We ran rev-vdW-DF2 on the splitting of surface-bound MoO2Cl into surface-bound MoOCl and one oxygen adatom on the (001) face of beta-Mo2N terminated by molybdenum and nitrogen and found that its Mo-O distance in the transition state (breaking bond) is 3.24 Å, its magnitude of the transition state's imaginary frequency (rigid slab) is 36 cm-1, its net Bader charge on the adsorbate in the transition state is -1.55 e and its zero-point correction to the forward barrier is -0.03 eV. When the reaction MoO2(CH3C(O)CHC(CH2)O)(acac)* → MoO2(acac)* + CH3C(O)CHC(CH2)O* on Mo(111) (acac: acetylacetonate) is calculated with rev-vdW-DF2, the Mo-O distance in the transition state (breaking bond) is 3.24 Å, the magnitude of the transition state's imaginary frequency (rigid slab) is 123 cm-1, the net Bader charge on the adsorbate in the transition state is -4.28 e and the zero-point correction to the forward barrier is -0.06 eV. We ran rev-vdW-DF2 on the step Mo(OH)Cl4* + H* → MoCl4* + H2O* on the Si-terminated (112) facet of the tetragonal phase of MoSi2 (remark: the surface itself rearranges; the saddle is only one stage's, and another may be higher; DFT didn't follow the whole path) and found that its Mo-O distance in the transition state (breaking bond) is 2.03 Å, its O-H distance in the transition state (forming bond) is 1.45 Å, its magnitude of the transition state's imaginary frequency (rigid slab) is 1036 cm-1, its net Bader charge on the adsorbate in the transition state is -1.67 e and its zero-point correction to the forward barrier is -0.08 eV.